an O vacancy near the interface of Al2O3 on 4H-SiC(0001), 4.3 Å into the amorphous Al2O3 from interface 2, the C face, (000-1), of 4H-SiC against Al2O3, at a site bonded to 3 Al / HSE06 (remark: one site in one model; this method missed its lab check) / isotropic hyperfine coupling constant A_iso of the 27Al nucleus with the most spin density, charge state +1 686.4 MHz
near-interfacial V_O in an amorphous Al2O3/SiO2 bilayer, both layers amorphous, layer: amorphous Al2O3, distance from interface 2: 5.4 Å, bonded atoms: 2 Al / HSE06 (remark: one site in one model; this method missed its lab check) / isotropic hyperfine coupling constant A_iso of the 27Al nucleus with the most spin density, charge state +1 830.9 MHz
near-interfacial V_O in an amorphous Al2O3/InGaZn4O7 bilayer, both layers amorphous, layer: amorphous Al2O3, distance from interface 1: 3.0 Å, bonded atoms: 3 Al / HSE06 (remark: one site in one model; this method missed its lab check) / isotropic hyperfine coupling constant A_iso of the 27Al nucleus with the most spin density, charge state +1 408.0 MHz
a Si dangling bond (backed by three N) with Al in place of the Si near the interface of SiO2 on Si3N4, 2.0 Å into the amorphous Si3N4 from interface 1 / HSE06 (remark: one site in one model; this method missed its lab check) / isotropic hyperfine coupling constant A_iso of the 27Al nucleus with the most spin density, charge state -3 830.9 MHz
an O vacancy near the interface of amorphous Al2O3 on amorphous In3GaZn2O8, 3.2 Å into the amorphous Al2O3 from interface 2, at a site bonded to 3 Al / HSE06 (remark: one site in one model; this method missed its lab check) / isotropic hyperfine coupling constant A_iso of the 27Al nucleus with the most spin density, charge state +1 759.1 MHz
near-interfacial V_O in an amorphous Al2O3/InGa3Zn2O8 bilayer, both layers amorphous, layer: amorphous Al2O3, distance from interface 1: 3.2 Å, bonded atoms: 4 Al / HSE06 (remark: one site in one model; this method missed its lab check) / isotropic hyperfine coupling constant A_iso of the 27Al nucleus with the most spin density, charge state +1 237.9 MHz